{"formula": "ScRuPtSn", "sg": "I-4m2", "case": "neutral Ru-on-Sc antisite, 32-atom cell", "xc": "HSE06", "electronic density of states near the Fermi level (within about 0.4 eV) [states/eV per atom]": 0.234}
{"formula": "1T-TiSe2", "sg": "P-3m1", "xc": "rev-vdW-DF2", "electronic density of states near the Fermi level (within about 0.4 eV) [states/eV per atom]": 0.409}
{"formula": "Pd6ZnBi", "sg": "P4/mmm", "case": "Pb substituting for Bi, 1 in 4", "xc": "TASK", "electronic density of states near the Fermi level (within about 0.4 eV) [states/eV per atom]": 0.647}
{"formula": "Ag12Zn3Al", "sg": "P4/mmm", "xc": "r2SCAN", "electronic density of states near the Fermi level (within about 0.4 eV) [states/eV per atom]": 0.282}
{"formula": "211 MAX phase Nb2AlC", "xc": "TM", "electronic density of states near the Fermi level (within about 0.4 eV) [states/eV per atom]": 0.357}
{"formula": "Ti4N2AsSb", "sg": "P-6m2", "case": "Se substituting for N, 1 in 8", "xc": "r2SCAN", "electronic density of states near the Fermi level (within about 0.4 eV) [states/eV per atom]": 0.500}
{"formula": "SrPdPt2O6", "sg": "Cmmm", "xc": "PBEsol", "electronic density of states near the Fermi level (within about 0.4 eV) [states/eV per atom]": 0.198}
{"formula": "CsAgCl3", "sg": "I4/mmm", "case": "neutral carbon interstitial defect, 40-atom host supercell", "xc": "AM05", "electronic density of states near the Fermi level (within about 0.4 eV) [states/eV per atom]": 0.255}
{"formula": "1T-VS2", "case": "aluminum substitutional on vanadium, 25% Al substitution", "xc": "LDA", "electronic density of states near the Fermi level (within about 0.4 eV) [states/eV per atom]": 0.649, "spin polarization near the Fermi level [%]": 31.44, "total spin moment ms of the cell [Bohr magnetons]": 1.346, "maximum site-projected spin moment [Bohr magnetons]": 0.581}
{"formula": "SrPd4Bi2", "sg": "I4/mcm", "case": "neutral palladium-on-bismuth antisite defect, 28-atom host supercell", "xc": "HSE06", "electronic density of states near the Fermi level (within about 0.4 eV) [states/eV per atom]": 0.392}
{"formula": "BaPd4Bi2", "sg": "P42/mnm", "case": "neutral Pd-on-Ba antisite, 28-atom cell", "xc": "HISS", "electronic density of states near the Fermi level (within about 0.4 eV) [states/eV per atom]": 0.421}
{"formula": "Ta2Sn2S7Se", "sg": "P3m1", "case": "antimony substitutional on sulfur (site 1 of 7), 1 of 28 replaced", "xc": "HSEsol", "electronic density of states near the Fermi level (within about 0.4 eV) [states/eV per atom]": 0.279}